DFT results

bare Cu(111), surface Cu atom (bonded to 9 Cu, and to Sb of the adsorbate; level with the adsorbate-free surface's top heavy atom; one of 2 alike) beside intact adsorbed Sb(NMe2)3, coverage 1.14 per nm² | r2SCAN ΔSCF on r2SCAN+rVV10 geometries (remark: its lab check passed, but had no case like this) | Cu 2p3/2 binding energy (referenced to the Fermi level, calibrated to one measured line): 932.78 eV | EB(Cu 2p3/2) − EB(substrate Cu 2p3/2): -0.02 eV | initial-state contribution to the Cu 2p3/2 core-level shift relative to the substrate peak: -0.14 eV | final-state (screening) contribution to the Cu 2p3/2 binding energy shift from the substrate line: 0.12 eV
bare Cu₂O (111) substrate, surface Cu atom (bonded to O, and to Br of the adsorbate; 0.6 Å below the adsorbate-free surface's top heavy atom) beside reacted HBr (split into Br (on Cu) and H (on O)), adsorption density 0.81 nm⁻² | PBEsol ΔSCF on r2SCAN+rVV10 geometries (remark: its lab check passed, but had no case like this; another termination may be more stable; the surface is metastable, as it has a lower form; includes a rearrangement of the slab; its calibration, in a metal, may not carry over; other products may be lower; less sure for a transition metal in a compound) | Cu 2p3/2 core-level binding energy (CLBE, from the surface's pre-adsorption vacuum level, aligned to one measured peak): 937.62 eV